{"compound": "BiSbTe3", "space_group": "P21/m", "system": "sheet, 1 layer", "method": "DFT-LDA", "conduction band minimum below the vacuum level [eV]": 4.6}